Calculated properties

Crystal & Theory & Distance to the nearest Ge atom (at the easiest hop's saddle) [Å] & Height above the clean surface's outermost atom (at the easiest hop's saddle) [Å] & Bader charge (at the easiest hop's saddle) [e] & Magnitude of its Hirshfeld spin moment (at the easiest hop's saddle) [μB] \\
\hline
individual Cu adatom on the (2×1) reconstruction of Ge(100) with all dimer atoms singly H-terminated & r2SCAN+rVV10 & 2.36 & -1.22 & 0.07 & 0.06 \\